DFT results

| Compound | Space group | Case | Theory | Remark | Result |
|---|---|---|---|---|---|
| Sn_P point defect in unsupported 1L black phosphorus | - | - | r2SCAN+rVV10 | depends on the cell's size; such values missed their lab check | transition level above valence band (0/-1) 0.54 eV; transition level below conduction band (0/-1) 0.49 eV; transition level relative to the vacuum level (0/-1) -4.66 eV |
| ceria (CeO2) | - | C_Ce center | HSE06 | r2SCAN misplaces the host's 4f levels; the host's gap may be too narrow | transition level above valence band (+4/0) 1.26 eV; transition level below conduction band (+4/0) 2.37 eV |
| B4C (boron carbide) | Cm | Al_i center | r2SCAN with HSE06 band edges | a lower state may be missing; the host's gap may be too narrow | transition level above valence band (+1/-1) 2.64 eV; transition level below conduction band (+1/-1) 1.16 eV; transition level above valence band (-1/-2) 3.31 eV; transition level below conduction band (-1/-2) 0.48 eV |
| Pb2ZrTiO6 (PZT 50/50) | R3m | Al_i center | HSE06 | a lower state may be missing; a charge may not be stable; the host's gap is unsure; this method missed its lab check | transition level above valence band (+3/+2) 3.27 eV; transition level below conduction band (+3/+2) 0.66 eV |
| wurtzite GaN | P63mc | interstitial Ta | DD-RSH-CAM | a lower state may be missing; spin-orbit coupling matters here, and is left out; less sure for a partly filled d or f shell; the guest may have taken a host atom's site; this method missed its lab check | transition level above valence band (+3/+2) 2.63 eV; transition level below conduction band (+3/+2) 1.01 eV; transition level above valence band (+2/+1) 3.24 eV; transition level below conduction band (+2/+1) 0.40 eV |
| vacancy of Se beside a vacancy of Se in free-standing monolayer PdSe2 (pentagonal) | - | - | HSE06 | such values missed their lab check | transition level above valence band (+1/0) 0.48 eV; transition level below conduction band (+1/0) 1.73 eV; transition level relative to the vacuum level (+1/0) -5.49 eV; transition level above valence band (0/-1) 1.69 eV; transition level below conduction band (0/-1) 0.52 eV; transition level relative to the vacuum level (0/-1) -4.29 eV |
| alpha-quartz silica | - | Ag_i center, net spin 1 μB at charge +2 and 0 μB at charge +1 | HISS | this method missed its lab check | transition level above valence band (+2/+1) 0.69 eV; transition level below conduction band (+2/+1) 8.28 eV |
| β-gallium oxide | C2/m | Mg_i center | HSE06 + a hydrogenic model with r2SCAN's band mass | a lower state may be missing; the host's gap may be too narrow; this method missed its lab check | transition level above valence band (+2/+1) 4.10 eV; transition level below conduction band (+2/+1) 0.12 eV; transition level above valence band (+1/0) 4.19 eV; transition level below conduction band (+1/0) 0.03 eV |
| sapphire (alumina) | - | Rh_Al center | HSE06 | less sure for a partly filled d or f shell; the carriers may be the host's own; a charge may not be stable; the host's gap may be too narrow | transition level above valence band (+2/+1) 0.32 eV; transition level below conduction band (+2/+1) 7.79 eV |
| free-standing 1T-HfS2 monolayer with Si at the Hf site | - | - | r2SCAN+rVV10 with spin–orbit coupling | one charge is never the lowest in HSE06 (negative U); such values missed their lab check | transition level above valence band (+2/+1) -0.04 eV; transition level below conduction band (+2/+1) 1.61 eV; transition level relative to the vacuum level (+2/+1) -6.68 eV; transition level above valence band (+1/0) -0.51 eV; transition level below conduction band (+1/0) 2.07 eV; transition level relative to the vacuum level (+1/0) -7.15 eV |
| 3R-molybdenum disulfide | - | Na_Mo center | G0W0@r2SCAN + r2SCAN+rVV10 relaxation energies | a charge may not be stable; an unsure finite-size correction; not converged with the cell's size; not checked against measurements | transition level above valence band (-2/-3) 1.43 eV |
| vanadium-on-zirconium defect in a suspended monolayer of 1T-ZrS2 | - | - | dielectric-dependent range-separated hybrid r2SCAN | one charge is never the lowest in HSE06 (negative U); such values missed their lab check | transition level above valence band (+2/+1) 0.72 eV; transition level below conduction band (+2/+1) 2.14 eV; transition level relative to the vacuum level (+2/+1) -6.79 eV |